Computed values

DFT-r2SCAN predicts that La2ScPt3Sn4 in P-4m2 has a σ_abs/V for a small spherical nanoparticle in water at λ = 400–700 nm of 17 μm²/μm³ and a σ_abs/V for a small spherical nanoparticle in water at λ = 700–1350 nm of 6.8 μm²/μm³.
DFT-r2SCAN predicts that La8Ga2Al in C2/m has a σ_abs/V for a small spherical nanoparticle in water at λ = 400–700 nm of 15 μm²/μm³ and a σ_abs/V for a small spherical nanoparticle in water at λ = 700–1350 nm of 3.8 μm²/μm³.
DFT-r2SCAN gives TiRuSi in Ima2 a σ_abs/V for a small spherical nanoparticle in water at λ = 400–700 nm of 9.0 μm²/μm³ and a σ_abs/V for a small spherical nanoparticle in water at λ = 700–1350 nm of 3.2 μm²/μm³.
DFT-r2SCAN predicts that RhPtGe2 in P21/m has a σ_abs/V for a small spherical nanoparticle in water at λ = 400–700 nm of 10 μm²/μm³ and a σ_abs/V for a small spherical nanoparticle in water at λ = 700–1350 nm of 3.3 μm²/μm³.
DFT-r2SCAN predicts that Sc4Cu2ZnGa in R-3m has a σ_abs/V for a small spherical nanoparticle in water at λ = 400–700 nm of 18 μm²/μm³ and a σ_abs/V for a small spherical nanoparticle in water at λ = 700–1350 nm of 10 μm²/μm³.
DFT-r2SCAN gives BaPd4In6 in I-42m a σ_abs/V for a small spherical nanoparticle in water at λ = 400–700 nm of 16 μm²/μm³ and a σ_abs/V for a small spherical nanoparticle in water at λ = 700–1350 nm of 4.6 μm²/μm³.
DFT-r2SCAN predicts that Rh7Sn3 in C2/m has a σ_abs/V for a small spherical nanoparticle in water at λ = 400–700 nm of 13 μm²/μm³ and a σ_abs/V for a small spherical nanoparticle in water at λ = 700–1350 nm of 3.2 μm²/μm³.
r2SCAN+rVV10 predicts that SrLa4Bi5 in Immm has a σ_abs/V for a small spherical nanoparticle in water at λ = 400–700 nm of 12 μm²/μm³ and a σ_abs/V for a small spherical nanoparticle in water at λ = 700–1350 nm of 8.1 μm²/μm³.
DFT-r2SCAN predicts that La6Mg22Al in Fm-3m has a σ_abs/V for a small spherical nanoparticle in water at λ = 400–700 nm of 17 μm²/μm³ and a σ_abs/V for a small spherical nanoparticle in water at λ = 700–1350 nm of 3.2 μm²/μm³.
DFT-r2SCAN gives Ag3AuZn3 in Cmmm a σ_abs/V for a small spherical nanoparticle in water at λ = 400–700 nm of 13 μm²/μm³ and a σ_abs/V for a small spherical nanoparticle in water at λ = 700–1350 nm of 1.8 μm²/μm³.
DFT-r2SCAN gives RbCu4Se3 in P4/mmm a σ_abs/V for a small spherical nanoparticle in water at λ = 400–700 nm of 6.0 μm²/μm³ and a σ_abs/V for a small spherical nanoparticle in water at λ = 700–1350 nm of 8.0 μm²/μm³.
r2SCAN+rVV10 predicts that Bi3Sb2Te2 in C2/m has a σ_abs/V for a small spherical nanoparticle in water at λ = 400–700 nm of 10 μm²/μm³ and a σ_abs/V for a small spherical nanoparticle in water at λ = 700–1350 nm of 2.7 μm²/μm³.